Calculated properties

- AgCd (R-3m, No. 166): RPA@r²SCAN enthalpy of formation -0.07 eV atom⁻¹; vs measured: AgCd (Pm-3m): formation enthalpy = -10.9 kJ/mol (298 K)
- TiNb4AlC2 (P-6m2): WC (remark: doubtful: it includes the strain energy of another functional's geometry) enthalpy of formation -0.47 eV atom⁻¹
- Hf2PdTe3Se3 (R3): HSE06 (remark: doubtful: it includes the strain energy of another functional's geometry) enthalpy of formation -0.94 eV atom⁻¹
- Ag3Cu (Pm-3m, No. 221): PET-OMAD-S (machine-learned potential) enthalpy of formation 0.07 eV atom⁻¹
- CdCsNaTe2 (I-4m2, No. 119): LDA enthalpy of formation -0.82 eV atom⁻¹
- kesterite Ag2Se4SiZn: LDA enthalpy of formation -0.33 eV atom⁻¹
- CdF6Si (R-3, No. 148): HSE06 (remark: doubtful: it includes the strain energy of another functional's geometry) enthalpy of formation -2.98 eV atom⁻¹
- Pt2Zr (Immm, No. 71): PET-MAD-S 1.6 (machine-learned potential) enthalpy of formation -1.07 eV atom⁻¹
- ordered In0.5Al0.5S (Pnma, No. 62): PET-OMat-S (machine-learned potential) enthalpy of formation -0.76 eV atom⁻¹
- IrLiSnZr (F-43m, No. 216): RPA@r²SCAN enthalpy of formation -0.84 eV atom⁻¹
- Al2As4Ga5Sb3 (R3m, No. 160): SevenNet-l3i5 (machine-learned potential) enthalpy of formation -0.26 eV atom⁻¹
- BiF6KRb2 (R3, No. 146): vdW-DF-cx enthalpy of formation -2.91 eV atom⁻¹
- C5MoSi3Ta (R3m, No. 160): HSE06 enthalpy of formation 0.13 eV atom⁻¹
- Al2AsInP2 (P3m1, No. 156): MS1 enthalpy of formation -0.54 eV atom⁻¹
- ordered Sn0.375Ge0.25Si0.375 (P3m1, No. 156): LDA enthalpy of formation 0.17 eV atom⁻¹
- Ag4Pb2S2SeTe3 (P1, No. 1): HSE06 enthalpy of formation -0.14 eV atom⁻¹